Computed values

With r²SCAN+rVV10 on rescaled rev-vdW-DF2 geometries, we obtain for inward diffusion of C at the Al/Ru-terminated RuAl(110) surface (1.3 C atoms/nm², from its most stable site up to 2.15 Å deep to that 2.15 to 4.3 Å deep) (remark: not checked against measurements; the slab may have a lower magnetic state) an overall barrier (without zero-point energy) of 1.66 eV.

Calculations on outward migration of N at the Si-terminated (10-11) surface of hexagonal MoSi2 (initial state: most stable site 2.15–4.3 Å deep, final state: most stable subsurface site down to 2.15 Å, moving atom: the most weakly adsorbed of 4 N per cell (5.6 nm⁻²), others remain adsorbed) with RPBE on rescaled rev-vdW-DF2 geometries (remark: not checked against measurements; the layer reconstructs the surface, and other reconstructions may be lower; a lower route may have been missed) yield an overall barrier (without zero-point energy) of 0.61 eV.

With RPBE//r²SCAN+rVV10, we obtain for the ligand transfer F* + BCl3 → Cl* + BFCl2, which hands Cl to a top In atom (originally bonded to 6 F) on (01-12) InF3 surface (1.17 nm² surface cell) (remark: r2SCAN+rVV10 missed its lab check on barriers; a lower path may exist; a more strongly bound state lies off this path; the saddle may be that of another motion) an overall barrier (largest rise from any state to a later one, desorption included) of 0.36 eV.

Calculations on subsurface N migration toward the Si-terminated (112) surface of tetragonal-phase WSi2 (N coverage 4.8 atoms/nm² (4 per cell), most weakly bound atom moving from its most stable subsurface site (depth ≤ 2.15 Å) to its most stable surface site, the rest staying adsorbed) with r²SCAN+rVV10 on rescaled rev-vdW-DF2 geometries (remark: not checked against measurements; the saddle leads to a state with a displaced host atom) yield an overall barrier (without zero-point energy) of 0.26 eV.

With r²SCAN+rVV10 on rescaled rev-vdW-DF2 geometries, we obtain for outward diffusion of H at the Al-terminated Al3Ta(110) surface (1.4 H atoms/nm², from its most stable site 2.15 to 5 Å deep to that up to 2.15 Å deep) (remark: not checked against measurements) an overall barrier (without zero-point energy) of 0.37 eV.

With r²SCAN+rVV10 on rescaled rev-vdW-DF2 geometries, we obtain for inward diffusion of S at the Al-terminated Al3Ti(110) surface (1.4 S atoms/nm², from its most stable site on the surface to that 2.15 to 5 Å deep) (remark: not checked against measurements; the saddle leads to a state with a displaced host atom) an overall barrier (without zero-point energy) of 5.24 eV.

Calculations on the ligand transfer F* + SiHCl(CH3)2 → Cl* + SiHF(CH3)2, which hands Cl to a top Pb atom (originally bonded to 7 F) on β-PbF2(111) (1.35 nm² cell) with rev-vdW-DF2//r²SCAN+rVV10 (remark: r2SCAN+rVV10 missed its lab check on barriers; a more strongly bound state lies off this path) yield an overall barrier (largest rise from any state to a later one, desorption included) of 0.60 eV.

Calculations on inward diffusion of O at the Si/Ti-terminated TiSi(210) surface (axes b < c < a, the most weakly bound atom of an adsorbed layer of 10.3 O atoms/nm² (10 per cell), with the others left on the surface, from its most stable site on the surface to that up to 2.15 Å deep) with rev-vdW-DF2 (remark: not checked against measurements) yield an overall barrier (without zero-point energy) of 0.67 eV, a zero-point correction to the barrier of -0.03 eV and a rate prefactor (300 °C) of 8e+12 s⁻¹.

Calculations on inward migration of atomic hydrogen at the (111) surface of molybdenum (H_ads → H_sub for the weakest-bound of 8 adatoms per cell (15.5 atoms nm⁻²), minimum-energy sites, subsurface site taken within the first 2.15 Å, coadsorbates staying on the surface) with BEEF-vdW on rescaled rev-vdW-DF2 geometries (remark: not checked against measurements; a lower route may have been missed) yield an overall barrier (without zero-point energy) of 0.87 eV.

Calculations on the reaction O-Zr(C5H5)(NMe2)2* + H2O → O-Zr(C5H5)(NMe2)(OH)* + HNMe2 (co-reactant's ligand exchange; following O-H* + ZrCp(NMe2)3 → O-Zr(C5H5)(NMe2)2* + HNMe2; the grafted Zr is bonded to two O of the surface) on amorphous InGaZnO4 surface with an OH density of 6.9 nm⁻² (1.16 nm² surface cell) with RPBE//r²SCAN+rVV10 (remark: r2SCAN+rVV10 missed its lab check on barriers; a higher saddle may lie on the way; a lower path may exist; one patch of a glass that a learned potential made; the path ends above the lowest product, and the step's own rise may be far lower; the saddle may be that of another motion) yield an overall barrier (largest rise from any state to a later one, desorption included) of 0.56 eV.

With rev-vdW-DF2, we obtain for F diffusing outward at the Ni-terminated δ-phase Ni2Si(100) surface (cell axes with b < a < c, 1.9 F/nm², from the most stable site within the top 2.15 Å out to the most stable site on the surface) (remark: not checked against measurements; the saddle leads to a state with a displaced host atom) an overall barrier (without zero-point energy) of 0.39 eV.

With RPBE on rescaled rev-vdW-DF2 geometries, we obtain for outward diffusion of H at the Si-terminated Mo3Si(110) surface (the most weakly bound atom of an adsorbed layer of 10.3 H atoms/nm² (7 per cell), with the others left on the surface, from its most stable site up to 2.15 Å deep to that on the surface) (remark: not checked against measurements; a lower route may have been missed) an overall barrier (without zero-point energy) of 0.39 eV.

Calculations on Si penetration into γ-TiAl through its Al-terminated (110) surface (indices of the four-atom cell, 1.5 Si atoms/nm², from its most stable site on the surface to that up to 2.15 Å deep) with RPBE on rescaled rev-vdW-DF2 geometries (remark: not checked against measurements; metastable, as a structure with a displaced host atom lies lower; a whole plane shifted sideways, so it may depend on the slab's size; a lower route may have been missed; the saddle leads to a state with a displaced host atom) yield an overall barrier (without zero-point energy) of 1.84 eV.

Calculations on subsurface H migration toward the (100) surface of W (1.2 H atoms/nm², from the lowest-energy site at a depth of 2.15–4.3 Å to the lowest-energy site within 2.15 Å below the surface) with RPBE on rescaled rev-vdW-DF2 geometries (remark: the same calculation in rev-vdW-DF2 missed its lab check) yield an overall barrier (without zero-point energy) of 0.34 eV.

Calculations on inward migration of atomic nitrogen at the (110) surface of niobium (N areal density 1.6 nm⁻², from the energetically preferred site in the top 2.15 Å to that 2.15–4.3 Å below the surface) with BEEF-vdW on rescaled rev-vdW-DF2 geometries (remark: the same calculation in rev-vdW-DF2 missed its lab check) yield an overall barrier (without zero-point energy) of 1.45 eV.

With HSE06-D3(BJ)//r²SCAN+rVV10, we obtain for the etch step (*O)2SiF2 + HCl(g) + NH3(g) → (*O)SiClF2 + *OH + NH3(g) (HCl breaking the Si-O back bond, with NH3 as the proton's relay) on hydroxylated α-quartz SiO2(0001) (9.7 geminal silanols/nm²) (1.44 nm² surface cell) (remark: r2SCAN+rVV10 missed its lab check on barriers; a better way to the gas may need less; a higher saddle may lie on the way; a proton is already shared or passed in the adsorbed state; the saddle covers only a later part of the step) an overall barrier (largest rise from any state to a later one, desorption included) of 2.21 eV.

Calculations on the reaction O-SnMe(NMe2)2* + H2O → O-SnMe(NMe2)(OH)* + HNMe2 (co-reactant's ligand exchange; following O-H* + SnMe(NMe2)3 → O-SnMe(NMe2)2* + HNMe2; the grafted Sn is bonded to one O and one OH of the surface) on hydroxylated rutile SnO2(110) with 4.7 terminal and 4.7 bridging OH groups per nm² (1.29 nm² surface cell) with rev-vdW-DF2//r²SCAN+rVV10 (remark: r2SCAN+rVV10 missed its lab check on barriers; a barrierless path may exist; a lower path may exist; a structure isn't fully relaxed; charge probably enters the slab's conduction band, so it's sensitive to the k-mesh and method; no saddle was found; sensitive to the slab's thickness) yield an overall barrier (largest rise from any state to a later one, desorption included) of 0.70 eV.

With rev-vdW-DF2//r²SCAN+rVV10, we obtain for the etch step *Zr + *OH + HF(g) + NH3(g) → *Zr-F + H2O(g) + NH3(g) (HF turning OH into H2O, with NH3 as the proton's relay) on hydroxylated monoclinic ZrO2 (-111) surface with terminal OH, bridging OH and H2O at 2.3, 2.3 and 2.3 nm⁻² (1.33 nm² surface cell) (remark: not checked against measurements; a better way to the gas may need less; a higher saddle may lie on the way; the saddle covers only a later part of the step) an overall barrier (largest rise from any state to a later one, desorption included) of 1.79 eV.

Calculations on the ligand transfer F* + B(CH3)3 → CH3* + BF(CH3)2, which hands CH3 to a top Al atom (originally bonded to 6 F) on alpha-AlF3 (01-12), 6-fold coordinated site (1.92 nm² surface cell) with HSE06-D3(BJ)//r²SCAN+rVV10 (remark: r2SCAN+rVV10 missed its lab check on barriers; a higher saddle may lie on the way; a more strongly bound state lies off this path; the saddle may be that of another motion) yield an overall barrier (largest rise from any state to a later one, desorption included) of 1.16 eV.

With RPBE on rescaled rev-vdW-DF2 geometries, we obtain for outward migration of nitrogen at the Ru(10-15) stepped surface (N coverage 9.9 atoms/nm² (10 per cell), most weakly bound atom moving from its most stable subsurface site (depth ≤ 2.15 Å) to its most stable surface site, the rest staying adsorbed) (remark: not checked against measurements; the saddle leads to a state with another adatom moved) an overall barrier (without zero-point energy) of 1.42 eV.

With rev-vdW-DF2//r²SCAN+rVV10, we obtain for the reaction N-H* + Ti(OiPr)4 → N-Ti(OiPr)3* + iPrOH (first ligand exchange) on NH-terminated TiN(111) with NH at every N site of the next layer (0.93 nm² surface cell) (remark: r2SCAN+rVV10 missed its lab check on barriers; a higher saddle may lie on the way; the path ends above the lowest product, and the step's own rise may be far lower) an overall barrier (largest rise from any state to a later one, desorption included) of 1.03 eV.

Calculations on inward diffusive transport of nitrogen at the stepped (211)-oriented Rh surface (N at 1.4 at./nm², from its strongest binding site on the surface to its strongest within 2.15 Å below it) with BEEF-vdW on rescaled rev-vdW-DF2 geometries (remark: the same calculation in rev-vdW-DF2 missed its lab check) yield an overall barrier (without zero-point energy) of 1.45 eV.

With RPBE on rescaled rev-vdW-DF2 geometries, we obtain for outward diffusion of O at the Co/Si-terminated CoSi2(110) surface (1.2 O atoms/nm², from its most stable site up to 2.15 Å deep to that on the surface) (remark: not checked against measurements; a lower route may have been missed) an overall barrier (without zero-point energy) of 0.69 eV.

Calculations on the ligand transfer Cl* + Ga(CH3)3 → CH3* + GaCl(CH3)2, which hands CH3 to a top Cu atom (originally bonded to 3 Cl) on (110) CuCl surface (1.60 nm² surface cell) with ωB97M-V//r²SCAN+rVV10 (remark: r2SCAN+rVV10 missed its lab check on barriers; a higher saddle may lie on the way; a lower path may exist; other bonds change too; the product has a lower form; the whole slab distorted, so it may not be the real surface) yield an overall barrier (largest rise from any state to a later one, desorption included) of 1.93 eV.

Calculations on the reaction O-H* + O-W(NtBu)2(NMe2)* → (O)2W(NtBu)2* + HNMe2 (later ligand exchange; following O-H* + W(NtBu)2(NMe2)2 → O-W(NtBu)2(NMe2)* + HNMe2; the grafted W is bonded to one O and two OH of the surface) on hydroxylated Al2O3(0001) of the α phase, with 15.3 bridging OH groups per nm² (1.37 nm² supercell) with r²SCAN+rVV10 (remark: this method missed its lab check on barriers; other bonds change too; the path ends above the lowest product, and the step's own rise may be far lower) yield an overall barrier (largest rise from any state to a later one, desorption included) of 1.70 eV.

Calculations on the reaction O-H* + ZrCp(NMe2)3 → O-Zr(C5H5)(NMe2)2* + HNMe2 (first ligand exchange) on amorphous HfO2 surface with an OH density of 6.7 nm⁻² (1.19 nm² surface cell) with r²SCAN+rVV10 (remark: this method missed its lab check on barriers; a barrierless path may exist; one patch of a glass that a learned potential made; other bonds change too; the path ends above the lowest product, and the step's own rise may be far lower) yield an overall barrier (largest rise from any state to a later one, desorption included) of 0.63 eV.

With BEEF-vdW on rescaled rev-vdW-DF2 geometries, we obtain for N migration toward the Sc-terminated (010) face of ScSi from below (axes c < a < b, 1.7 N atoms/nm², from its most stable site 2.15 to 4.3 Å deep to that up to 2.15 Å deep) (remark: not checked against measurements; run without spin, though it may be magnetic) an overall barrier (without zero-point energy) of 1.00 eV.

With HSE06-D3(BJ)//r²SCAN+rVV10 with a ωB97M-V cluster correction, we obtain for the etch step (*Ge)SiI3 + H(g) → *Ge• + SiHI3(g) (H• breaking the last Si-Ge back bond, from the Si side) on Ge(111), with one H on each top Ge atom (1.25 nm² cell) (remark: r2SCAN+rVV10 missed its lab check on barriers; a lower path may exist; any barrier to the etchant's arrival is left out; for an etchant aimed at that atom, though a free one may go elsewhere; semilocal DFT tends to lower or remove radicals' barriers) an overall barrier (largest rise from any state to a later one, desorption included) of 0.61 eV.

With ωB97M-V//r²SCAN+rVV10, we obtain for the ligand transfer F* + BCl3 → Cl* + BFCl2, which hands Cl to the added Zn atom (originally bonded to 5 F) on ZnF2(110) plus one ZnF2 unit (1.65 nm² surface cell) (remark: r2SCAN+rVV10 missed its lab check on barriers; the product has a lower form) an overall barrier (largest rise from any state to a later one, desorption included) of 0.82 eV.

Calculations on outdiffusion of atomic nitrogen at the silicon/titanium-terminated Ti5Si3(0001) surface (initial state: most stable site 2.15–4.3 Å deep, final state: most stable subsurface site down to 2.15 Å, moving atom: the most weakly adsorbed of 2 N per cell (4.2 nm⁻²), others remain adsorbed) with BEEF-vdW on rescaled rev-vdW-DF2 geometries (remark: not checked against measurements) yield an overall barrier (without zero-point energy) of 3.24 eV.

Calculations on the reaction Cl* + SiH3* → SiH3Cl (ligand's removal by a reducing agent's fragment; following SiH3Cl → SiH3* + Cl*; the grafted Si is bonded to three Cu of the surface) on clean copper (111) surface (0.88 nm² surface cell) with rev-vdW-DF2//r²SCAN+rVV10 (remark: not checked against measurements; a higher saddle may lie on the way; a lower path may exist) yield an overall barrier (largest rise from any state to a later one, desorption included) of 0.89 eV.

With RPBE//r²SCAN+rVV10, we obtain for the etch step *TaF3 + *F → TaF4(g) (the Ta is an adatom, and takes F from the terrace) on Ta(110) with a terrace F coverage of 3.3 nm⁻² (1.23 nm² surface cell) (remark: not checked against measurements; a lower path may exist; its electronic state is in doubt; the open-shell product is less sure) an overall barrier (largest rise from any state to a later one, desorption included) of 2.25 eV.